Computed values

compound & system & method & shortest intermolecular Ge···Ge distance [Å] & shortest Ge···H contact between neighbouring molecules [Å] & shortest intermolecular H···H distance [Å] \\
\hline
GeH$_4$ (solid) & crystal of discrete molecules, P212121, 4 f.u. per primitive cell & rev-vdW-DF2 & 4.20 & 3.37 & 2.56 \\